Calculated properties

A Ga atom (bonded to 5 O at 1.84 to 2.08 Å) in low-density a-InGaZnO4 (ρ = 4.75 g/cm³) (quenched sample no. 7, free of defects) was studied in LAK on r2SCAN geometries (remark: such values missed their lab check; a learned potential made the glass), where its quadrupole coupling C_Q of ⁷¹Ga equals 14.8 MHz.